Simulation summary

Within r²SCAN, Ga₆RuSr₂ (P-3m1) is found to have an absorptive part of the interband relative permittivity at 3 eV of 12 and an absorptive part of the interband relative permittivity at 5 eV of 7.1. Within r²SCAN, Cu₃Ni₂La₂ (C2/m) is found to have an absorptive part of the interband relative permittivity at 0.5 eV of 96, an absorptive part of the interband relative permittivity at 0.75 eV of 61, an absorptive part of the interband relative permittivity at 1 eV of 38, an absorptive part of the interband relative permittivity at 1.25 eV of 27, an absorptive part of the interband relative permittivity at 1.5 eV of 23 and an absorptive part of the interband relative permittivity at 2 eV of 17. YZn4Si2 (Cmmm) was studied in r²SCAN, where its absorptive part of the interband relative permittivity at 3 eV equals 18 and its absorptive part of the interband relative permittivity at 5 eV equals 7.4. Within r2SCAN+rVV10, UKS₂ (R-3m) is found to have an absorptive part of the interband relative permittivity at 0.5 eV of 16, an absorptive part of the interband relative permittivity at 0.75 eV of 6.7, an absorptive part of the interband relative permittivity at 1 eV of 4.7, an absorptive part of the interband relative permittivity at 1.25 eV of 2.8, an absorptive part of the interband relative permittivity at 1.5 eV of 4.7 and an absorptive part of the interband relative permittivity at 2 eV of 1.3.